Calculated properties

Task: estimate the hybrid DFT (HSE06) result for Pt$_\text{Al}$ in α-Al$_{2}$O$_{3}$ (charge +2, spin 1/2, about C1 symmetry, nucleus: Pt with 6 O at 1.90 to 1.98 Å, part of the defect and with the most spin) (remark: transition-metal guests' couplings missed their lab check; the orbital term is left out, and may be large).
Answer: axial component (A$_{∥}$ − A$_{iso}$)/2 of the ¹⁹⁵Pt hyperfine tensor -170 MHz

Q: What does PBEsol on HSE06 geometries give for Pt$_\text{Si}$ in beta-SiC (3C polytype, charge -1, spin 3/2, about Td symmetry, nucleus: Pt with 4 C at 2.07 Å, part of the defect and with the most spin) (remark: transition-metal guests' couplings missed their lab check; the orbital term is left out, and may be large)?
A: The axial component (A$_{∥}$ − A$_{iso}$)/2 of the ¹⁹⁵Pt hyperfine tensor is 0.00 MHz.

Q: What does DD-PBE0 on HSE06 geometries give for Pt$_\text{Zr}$ in monoclinic ZrO$_{2}$ [P2$_{1}$/c] (charge +2, spin 1, about C1 symmetry, nucleus: Pt with 6 O at 1.93 to 1.98 Å, part of the defect, 1.96 Å from the atom with the most spin) (remark: transition-metal guests' couplings missed their lab check; a lower, rearranged state exists; the orbital term is left out, and may be large)?
A: The axial component (A$_{∥}$ − A$_{iso}$)/2 of the ¹⁹⁵Pt hyperfine tensor is -78.6 MHz.